First-principles data

Q: What does rev-vdW-DF2 give for rock-salt YAs (Fm-3m, no. 225) (in the unit cell of YP) (remark: without LO-TO splitting)?
A: The highest phonon wavenumber at q = 0 (without LO–TO splitting) is 216 cm⁻¹.

Experimentally, Ge (Fd-3m) has a highest zone-centre phonon of 300.7 cm⁻¹ (diamond, single crystal, 298 K, Raman scattering).
Task: estimate the LDA result for diamond-cubic Ge (Fd-3m, no. 227) (remark: without LO-TO splitting).
Answer: highest phonon wavenumber at q = 0 (without LO–TO splitting) 292 cm⁻¹